Computed values

We ran LDA on a neutral interstitial H atom in K2NaCdF6 in I4/m, No. 87 (30-atom supercell) (remark: doubtful: the average over energy may be far from the value at the Fermi level itself, and can even change the other way) and found that its density of electronic states g(E) within roughly 0.4 eV on either side of the Fermi level is 0.445 states/eV per atom.

We ran BEEF-vdW on a neutral tantalum vacancy (V$_{\mathrm{Ta}}$) (site 1 of 3) in MoW$_3$Ta$_3$ in Cm (28 atoms/cell) and found that its density of electronic states g(E) within roughly 0.4 eV on either side of the Fermi level is 0.687 states/eV per atom.

When Ta$_2$Si in I4/mcm is calculated with HSE, the density of electronic states g(E) within roughly 0.4 eV on either side of the Fermi level is 0.414 states/eV per atom.

When a neutral Hf-on-Ti antisite (site 1 of 3) in Ti3Hf2C2N3 in Imm2 (50-atom cell) is calculated with rev-vdW-DF2, the density of electronic states g(E) within roughly 0.4 eV on either side of the Fermi level is 0.337 states/eV per atom.